Simulation summary

C40 chromium disilicide (0001) (P6222, no. 180), 10.5 Å film; PBEsol (remark: doubtful); surface energy γ 2.17 J/m²
CuAu-ordered Ga2AsP (P-4m2); PET-MAD-S 1.6 (machine-learned potential); cell volume per atom 21.5 Å^3/atom